Computed values

SiO2(101) (α-cristobalite, single SiOH: 4.9 nm⁻²), O atom (in C3H11HfO6Ti; bonded to C, Ti and Hf) of the adsorbed product of the step Hf-O-H* + Ti(OMe)4 → Hf-O-Ti(OMe)3* + MeOH (earlier: HfCl4 binds at O-H and loses Cl as HCl, then H2O replaces the grafted group's Cl with OH, releasing HCl (three times)), coverage = 0.61/nm2 | PBEsol ΔSCF on r2SCAN+rVV10 geometries (remark: not checked against measurements; the product may have lower forms) | core-level O 1s binding-energy shift (relative to O bonded to C and Ti in gaseous Ti(OMe)4): 1.13 eV
H-elimination step cyclo[C(CH3)CH2CH2CH2CH2CH2]* → cyclo[C(CH3)CH2CH2CH2CH2CH]* + H* on an Mo(110) slab | rev-vdW-DF2 (remark: not checked against measurements) | reaction energy E_rxn, non-interacting separate adsorbates: -0.79 eV